r²SCAN+SOC gives a substitutional Se impurity at the Te site (Se_Te) in triclinic Te1 Ti3 [P1] (1 in every 8 substituted) a density of states within about 0.4 eV of the Fermi energy of 0.805 states/eV per atom. r²SCAN+rVV10 gives a substitutional Ru impurity at the Si site (Ru_Si) in D03 Fe3Si (1 in every 8 substituted) a density of states within about 0.4 eV of the Fermi energy of 0.745 states/eV per atom, a spin polarization P close to the Fermi level of -39.93 %, a net spin magnetization integrated over the cell of 55 Bohr magnetons and a maximum site-projected spin moment of 2.672 Bohr magnetons.